First-principles data

CaLu$_{2}$ZrSeS$_{5}$ (space group Cm); r²SCAN+rVV10; formation energy per atom: -2.17 eV/atom